Calculated properties

otherwise bare Si(001)-2×1, band of the scissor of SiH2 bonded to Ge and Si (one mode per cell) at the reacting site before the step SiH2* → SiH* + H* (bridging neighbouring atoms of two dimers in one row (Si and Ge)), 2.4 nm² cell | rev-vdW-DF2 | harmonic normal-mode frequency: 875 cm⁻¹
α-cristobalite SiO2(101) surface with 4.9 single silanol groups per nm², band of the antisymmetric C-H stretch of CH3 bonded to N (the lower in wavenumber of 2 such; 2 modes per cell) at the reacting site after the step O-H* + SiMe2(NMe2)2 → O-SiMe2(NMe2)* + HNMe2, 1.6 nm² cell | r2SCAN+rVV10 (remark: such values missed their lab check in r2SCAN+rVV10; the product may have lower forms) | intensity-weighted average harmonic wavenumber: 3042 cm⁻¹ | ν_anh (Morse estimate): 2916 cm⁻¹ | ω_harm (D in place of H): 2252 cm⁻¹